Computed values

According to HSE12, a Ga-on-Al substitution in tetragonal FeAlGe (P42/mmc, tetragonal) (12.5% Ga) has a mean density of states in a window of roughly ±0.4 eV centred on EF of 0.331 states/eV per atom. According to GGA-PBEsol, a neutral O interstitial in Mg2YPd3 (P4/mmm) (24-atom cell) has a mean density of states in a window of roughly ±0.4 eV centred on EF of 0.380 states/eV per atom. According to AM05, a Pt-on-Ni substitution in cubic Ti2Ni (Fd-3m, cubic) (1 in 8) has a mean density of states in a window of roughly ±0.4 eV centred on EF of 1.411 states/eV per atom. According to GGA-PBEsol, orthorhombic Ba2AgGa4Ge3 (C222, orthorhombic) has a mean density of states in a window of roughly ±0.4 eV centred on EF of 0.353 states/eV per atom. According to GGA-PBEsol, a neutral missing Y atom in trigonal YAgAl (P31m, trigonal) (54-atom cell) has a mean density of states in a window of roughly ±0.4 eV centred on EF of 0.598 states/eV per atom. At the HSE level, W substituting for Hf in HfZrN2 (P-6m2) (1 in 9) shows a mean density of states in a window of roughly ±0.4 eV centred on EF of 0.221 states/eV per atom. According to OFR2, trigonal NbMo3N4 (P3m1, trigonal) has a mean density of states in a window of roughly ±0.4 eV centred on EF of 0.367 states/eV per atom. According to rev-vdW-DF2, monoclinic Sc4GeCBi (P21/m, monoclinic) has a mean density of states in a window of roughly ±0.4 eV centred on EF of 0.614 states/eV per atom.